O10Sr4Ti3 (space group I4/mmm) / r2SCAN / bulk modulus 163 GPa
Sc2Mo (space group P4/nmm) / r2SCAN (remark: the magnetic order is undecided) / largest atomic magnetic moment 0.41 μ_B / magnetic polarization J 0.11 T / unsigned degree of spin polarisation at E_F 22 % / energy by which FM order is favored over the best competing order 1 meV per magnetic atom
CrB-type yttrium monosilicide, ion: Si, by: vacancy, directions: 1 / a learned potential (on structures that it relaxed and DFT didn't) / ML-potential V_Si hopping barrier E_mig for the easiest percolating pathway 0.85 eV
bismuth tetratitanate (space group C2/m), (110) surface / r2SCAN / depth of the conduction band minimum below the vacuum level in semilocal DFT 3.72 eV / ionisation potential from a semi-local functional 6.26 eV